Calculated properties

* Cs2PtC2(11-20) [P-3m1]/TeO3(01-12) [R-3c] interface: r2SCAN+rVV10 work of separation 1.53 J/m², shortest distance across 1.95 Å, interface dipole -5.13 eV
* RbH(100) [Fm-3m]/BaSnO3(100) [Pm-3m] interface, lattice match 2: r2SCAN+rVV10 work of separation 1.99 J/m², shortest distance across 1.88 Å, interface dipole -3.17 eV
* CuAlS2(101) [I-42d]/BaSnO3(110) [Pm-3m] interface, lattice match 2: r2SCAN+rVV10 work of separation 1.63 J/m², shortest distance across 1.76 Å, interface dipole 1.46 eV
* Cs2TeCl6(111) [Fm-3m]/HfO2(101) [P42/nmc] interface: r2SCAN+rVV10 work of separation 0.408 J/m², shortest distance across 2.96 Å, interface dipole -1.02 eV
* MgAl2S4/HfS3 heterobilayer: r2SCAN+rVV10 with HSE06 band edges electron barrier from the lower sheet into the upper 1.72 eV
* NbAs2(10-1) [C2/m]/LaP(100) [Fm-3m] interface: r2SCAN+rVV10 (remark: this method failed a lab check: work of separation) work of separation 0.871 J/m²
* La2TiO5(001) [Pnma]/Sb2S3(100) [Pnma] interface: r2SCAN+rVV10 work of separation 0.710 J/m², shortest distance across 2.11 Å, interface dipole -1.50 eV
* La2O3(0001) [P-3m1]/KErTe2(0001) [R-3m] interface: r2SCAN+rVV10 work of separation 0.217 J/m², shortest distance across 2.88 Å, interface dipole 0.181 eV
* I41/amd Mo2N(001) on P4/mmm CoPt(001): r2SCAN+rVV10 work of separation 3.59 J/m², shortest distance across 2.22 Å, contact potential -0.764 eV
* Fm-3m TiN(100) on Fm-3m RbI(100): r2SCAN+rVV10 shortest distance across 3.23 Å, interface dipole 0.352 eV
* Ga2AsP(112) [P-4m2] [zincblende (110)]/BiAlO3(11-20) [R3c] interface: r2SCAN+rVV10 shortest distance across 1.89 Å, interface dipole -0.0365 eV
* C2/m TaAs2(100) on P63/mmc MoS2(0001): r2SCAN+rVV10 (remark: this method failed a lab check: work of separation) work of separation 0.349 J/m²